DFT results

r²SCAN run on cubic pyrochlore Cd₂Re₂O₇ finished: log moment slope with log volume = -0.04, hydrostatic bulk modulus = 183 GPa
r²SCAN run on Co₂Ge in Pnma, No. 62 finished: log moment slope with log volume = 1.66, hydrostatic bulk modulus = 197 GPa
r²SCAN run on Cr₂Pt₉Ga in P4/mmm, No. 123 finished: log moment slope with log volume = 0.92, hydrostatic bulk modulus = 239 GPa
r²SCAN run on CrRh₆In₅ in Cmmm, No. 65 finished: log moment slope with log volume = 0.50, hydrostatic bulk modulus = 172 GPa
r²SCAN run on Mn5Co in Cmmm finished: log moment slope with log volume = 0.65, hydrostatic bulk modulus = 96.2 GPa
r²SCAN run on Hf2FeP in P21/m finished: log moment slope with log volume = 1.90, hydrostatic bulk modulus = 155 GPa
r²SCAN run on MnNi2CuN in P4/mmm finished: log moment slope with log volume = 0.64, hydrostatic bulk modulus = 189 GPa
r²SCAN run on W5MoCr4 in P4/mmm finished: log moment slope with log volume = 20.5, hydrostatic bulk modulus = 292 GPa
r²SCAN run on Zr2Fe2Si2C in C2/m finished: log moment slope with log volume = 1.27, hydrostatic bulk modulus = 166 GPa
r²SCAN run on Mg₂Pd₆Pt in P4₂/mnm, No. 136 finished: log moment slope with log volume = 1.05, hydrostatic bulk modulus = 155 GPa
r²SCAN run on TiNi₂Pd₃ in Cmmm, No. 65 finished: log moment slope with log volume = 5.73, hydrostatic bulk modulus = 189 GPa
r²SCAN run on Pa₂C₂S in C2/c, No. 15 finished: log moment slope with log volume = 5.48, hydrostatic bulk modulus = 117 GPa